DFT results

HSE06 on r2SCAN geometries run on amorphous In-Ga-Zn oxide (In:Ga:Zn = 1:4:1), O atom (bonded to 1 In and 2 Ga; 2.59 Å from the defect) at an O vacancy holding one H (charge -1; as H on metal; the missing O was bonded to 1 In and 2 Ga; nearest metals In at 1.8 Å, Ga at 1.8 Å, Ga at 2.4 Å, Ga at 3.2 Å and Ga at 3.3 Å) (remark: such values missed their lab check; a learned potential made the glass; metals trap two of the electrons, and in HSE06 such forms are almost never as stable as charge +1) finished: ¹⁷O quadrupolar coupling constant C_Q = 6.09 MHz
DFT (r2SCAN) run on amorphous ternary oxide containing indium and zinc in a mole ratio of 1 to 1, O atom (bonded to 1 In and 3 Zn; 3.37 Å from the defect) at an O vacancy with one H 4.1 Å away (charge -1; as H on metal; the missing O was bonded to 2 In and 2 Zn; the metals nearest to the vacant site are Zn at 1.6 Å, In at 1.8 Å, In at 2.5 Å, In at 3.1 Å and Zn at 3.3 Å) (remark: such values missed their lab check; a learned potential made the glass; metals trap two of the electrons, and in HSE06 such forms are almost never as stable as charge +1) finished: ¹⁷O quadrupolar coupling constant C_Q = 3.19 MHz, EFG asymmetry parameter η = 0.87
DFT (r2SCAN) run on a-InGaZnO4 obtained at a quenching rate of 270 K ps⁻¹, O atom (neighbours Zn at 1.88 Å (which has 4 O), Zn at 1.97 Å (3 O), Zn at 1.98 Å (4 O), Zn at 2.05 Å (4 O); 2.69 Å from the defect) at an O vacancy holding one H (charge -1; as H on metal; the missing O was bonded to 1 In, 1 Ga and 2 Zn; nearest metals Ga at 1.7 Å, Zn at 1.9 Å, In at 2.1 Å, Zn at 2.2 Å and Zn at 3.4 Å) (remark: such values missed their lab check; a learned potential made the glass; metals trap two of the electrons, and in HSE06 such forms are almost never as stable as charge +1) finished: ¹⁷O quadrupolar coupling constant C_Q = 3.17 MHz, EFG asymmetry parameter η = 0.17
HSE06 on r2SCAN geometries run on a-In–Ga–Zn–O with cation ratio In:Ga:Zn = 5:1:3, O atom (bonded to 2 In, 1 Ga and 1 Zn; 3.73 Å from the defect) at interstitial H (charge -1; as a hydroxyl; nearest metals In at 2.5 Å, In at 2.6 Å, In at 2.6 Å, Ga at 2.7 Å and Zn at 3.0 Å) (remark: such values missed their lab check; a learned potential made the glass; it may ionize in a larger cell; metals trap two of the electrons, and in HSE06 such forms are almost never as stable as charge +1) finished: ¹⁷O quadrupolar coupling constant C_Q = 2.63 MHz